Simulation summary

Compound	System	Method	Remark	A_iso(¹³⁹La) [MHz]	Lanthanum-139 axial hyperfine parameter b (with A∥ = a + 2b) [MHz]
hexagonal lanthanum(III) oxide	vacancy–H complex (V_{O}–H_{i}), charge -2, spin 3/2, on the O site with 4 La at a mean 2.39 Å, about C3v symmetry, nucleus: La with 7 O at 2.35 to 2.86 Å and 1 H at 2.44 Å, 6.07 Å from the atom with the most spin	DD-PBE0 on HSE06 geometries	hardly checked against measurements for such a metal; the ground state is unsure; the orbital term is left out, and may be large; the isotropic part lacks core polarization	13.6	2.02